First-principles data

free pair of neutral sodium and silver atoms, lowest electronic state found, head-on collision, by centre-of-mass energy | scalar-relativistic LDA (remark: not checked against measurements) | classical turning point at 1 eV 1.794 angstrom | classical turning point at 3 eV 1.671 angstrom | classical turning point at 10 eV 1.460 angstrom | classical turning point at 30 eV 1.232 angstrom | classical turning point at 100 eV 0.971 angstrom | classical turning point at 300 eV 0.725 angstrom
free pair of neutral titanium and strontium atoms, lowest electronic state found, head-on collision, by centre-of-mass energy | scalar-relativistic MP2 (remark: not checked against measurements) | classical turning point at 3 eV 1.929 angstrom | classical turning point at 10 eV 1.636 angstrom | classical turning point at 30 eV 1.352 angstrom | classical turning point at 100 eV 1.061 angstrom | classical turning point at 300 eV 0.813 angstrom | classical turning point at 1000 eV 0.566 angstrom
free pair of neutral cobalt and selenium atoms, lowest electronic state found, head-on collision, by centre-of-mass energy | scalar-relativistic ωB97M-V (remark: not checked against measurements) | classical turning point at 1000 eV 0.563 angstrom | classical turning point at 3000 eV 0.3926 angstrom
free pair of neutral silicon and silver atoms, lowest electronic state found, head-on collision, by centre-of-mass energy | scalar-relativistic LDA (remark: not checked against measurements) | classical turning point at 1000 eV 0.534 angstrom | classical turning point at 3000 eV 0.3633 angstrom
an isolated pair of neutral Cl and Nb atoms, lowest electronic state found, head-on collision, by centre-of-mass energy | scalar-relativistic MP2 (remark: not checked against measurements) | classical turning point at 30 eV 1.304 angstrom | classical turning point at 100 eV 1.035 angstrom | classical turning point at 300 eV 0.795 angstrom | classical turning point at 1000 eV 0.544 angstrom | classical turning point at 3000 eV 0.3721 angstrom
an isolated pair of neutral Ru and Ba atoms, lowest electronic state found, head-on collision, by centre-of-mass energy | scalar-relativistic CCSD(T) (remark: not checked against measurements) | classical turning point at 3000 eV 0.519 angstrom
free pair of neutral helium and scandium atoms, lowest electronic state found, head-on collision, by centre-of-mass energy | scalar-relativistic Hartree-Fock (remark: not checked against measurements) | classical turning point at 1000 eV 0.2068 angstrom | classical turning point at 3000 eV 0.1055 angstrom
free pair of neutral nickel and strontium atoms, lowest electronic state found, head-on collision, by centre-of-mass energy | scalar-relativistic r2SCAN (remark: not checked against measurements) | classical turning point at 1 eV 1.711 angstrom | classical turning point at 3 eV 1.615 angstrom | classical turning point at 10 eV 1.445 angstrom | classical turning point at 30 eV 1.248 angstrom | classical turning point at 100 eV 1.008 angstrom | classical turning point at 300 eV 0.800 angstrom